Crystal; Space group; Functional; Density of states within about 0.2 eV of the Fermi energy [states/eV per atom]
La2AgCu; Pmn21, orthorhombic; HISS+SOC; 0.506